formula	system	functional	remark	tr(ε∞)/3
Cr-doped tetragonal (P42/nmc) ZrO2 with Cr on 18.8% of cation sites and compensating vacancies on 4.69% of O sites	zero external stress, random alloy modelled by one Zr26Cr6O61 SQS	DFT-r2SCAN	not checked against measurements; the tetragonal cell is distorted, and is tetragonal only on average	5.17
O-deficient, Ba-doped monoclinic Hf0.5Zr0.5O2 (P21/c), 6.25% of cation sites holding Ba and 3.12% of O sites empty for charge neutrality	zero external stress, random alloy modelled by one Hf15Zr15Ba2O62 SQS	DFT-PBEsol	not checked against measurements	5.09
(Sc, Ta) co-doped monoclinic Hf0.5Zr0.5O2 (P21/c) with 6.25% Sc and 6.25% Ta on the cation sites	zero external stress, random alloy modelled by one Hf14Zr14Sc2Ta2O64 SQS	DFT-PBEsol	not checked against measurements	5.18
tetragonal (P42/nmc) HfO2 with Gd on 12.5% of the cation sites and compensating vacancies on 3.12% of the O sites	clamped to the polar phase's (001) plane at +2% biaxial strain, in its own lowest orientation, one quasi-random Hf28Gd4O62 cell	DFT-r2SCAN	not checked against measurements; the tetragonal cell is distorted, and is tetragonal only on average	4.52
Ga-doped tetragonal (P42/nmc) Hf0.5Zr0.5O2 with Ga on 12.5% of cation sites and compensating vacancies on 3.12% of O sites	zero external stress, random alloy modelled by one Hf14Zr14Ga4O62 SQS	DFT-r2SCAN	not checked against measurements; the tetragonal cell is distorted, and is tetragonal only on average	4.76
polar orthorhombic (Pca21) ZrO2 with Bi on 6.25% of the cation sites and compensating vacancies on 1.56% of the O sites	zero external stress, random alloy modelled by one Zr30Bi2O63 SQS	DFT-r2SCAN	not checked against measurements	5.12
Al-doped tetragonal (P42/nmc) Hf0.5Zr0.5O2 with Al on 6.25% of cation sites and compensating vacancies on 1.56% of O sites	epitaxially strained to the (111) plane of the polar phase at +1% biaxial strain, in its own lowest-energy orientation, single Hf15Zr15Al2O63 SQS	DFT-r2SCAN	not checked against measurements; the tetragonal cell is distorted, and is tetragonal only on average	4.76
tetragonal HfO2 in P42/nmc with Y at 6.25% and Gd at 6.25% of the cation sites and O vacancies at 3.12% of the O sites for charge neutrality	zero external stress, random alloy modelled by one Hf28Y2Gd2O62 SQS	DFT-PBEsol	not checked against measurements; the tetragonal cell is distorted, and is tetragonal only on average	5.04
HfO2 in the polar orthorhombic (Pca2₁) phase with anion-site N (6.25%) and compensating vacancies on 3.12% of the O sites	Hf32O58N4 supercell, cell shape and volume relaxed to zero stress	DFT-r2SCAN	not checked against measurements	4.88
t-phase HfO2 (space group P42/nmc)	in-plane lattice fixed to the polar phase's (111) plane at +1% biaxial strain, most stable orientation of this phase	DFT-PBEsol	not checked against measurements	5.16
La-doped tetragonal (P42/nmc) Hf0.5Zr0.5O2 with La on 12.5% of cation sites and compensating vacancies on 3.12% of O sites	epitaxially strained to the (001) plane of the polar phase at 0% biaxial strain, in its own lowest-energy orientation, single Hf14Zr14La4O62 SQS	DFT (LDA)	not checked against measurements; the tetragonal cell is distorted, and is tetragonal only on average	5.28
tetragonal P42/nmc phase of ZrO2 with 6.25% Ce on cation sites, the dopants filling neighbouring cation planes one after another, planes normal to the polar phase's c axis	Zr30Ce2O64 supercell, cell shape and volume relaxed to zero stress	DFT-r2SCAN	not checked against measurements	5.20
Hf0.5Zr0.5O2:Gd,Ce (P21/c monoclinic), Gd on 12.5% and Ce on 6.25% of cation sites, compensating vacancies on 3.12% of O sites	zero external stress, random alloy modelled by one Hf13Zr13Gd4Ce2O62 SQS	DFT (LDA)	not checked against measurements	5.15
tetragonal (P42/nmc) Hf0.5Zr0.5O2	clamped to the polar phase's (101) plane at +1% biaxial strain, in its own lowest orientation, one quasi-random Hf16Zr16O64 cell	DFT-r2SCAN	not checked against measurements	4.90
monoclinic (P21/c) ZrO2 with Li on 6.25% of the cation sites and compensating vacancies on 4.69% of the O sites	stress-free, one quasi-random Zr30Li2O61 cell	DFT (LDA)	not checked against measurements	5.06
tetragonal (P42/nmc) ZrO2 with S on 6.25% of the anion sites	Zr32O60S4 supercell, cell shape and volume relaxed to zero stress	DFT-PBEsol	not checked against measurements; the tetragonal cell is distorted, and is tetragonal only on average	5.89